Within HSE12, Ta3NbCo4Ge4 (space group P-43m) is found to have a calculated band-gap energy of 1.96 eV.
TiNbSe4 (space group P2/m) (biaxial ε_∥ = -1%, (001) plane) was studied in HSE06+D3(BJ), where its calculated band-gap energy equals 0.00 eV.